With HSE06, we obtain for trigonal LaGaN2 (P3121, #152) (-3.6% uniaxial strain along [0001], other dimensions held) a calculated smallest direct gap of 4.180 eV, a hole mass (harmonic mean over directions) of 1.238 m_e, an energy relative to the unstrained cell of 14.90 meV/atom and a uniaxial stress, positive in tension of -8.876 GPa.